Computed values

| Crystal | System | Theory | Wiberg index of the developing Si···F bond |
|---|---|---|---|
| first transition state in the aqueous cleavage of the Si-O bond of Si(OH)3-OGa(OH)2(H2O) (a cluster model of a silicate of Ga) by F⁻ | 3 further explicit waters, etchant at 1 mol/L, associative path; at this point: Si-F forms | ωB97M-V/SMD//B3LYP-D4 | 0.22 |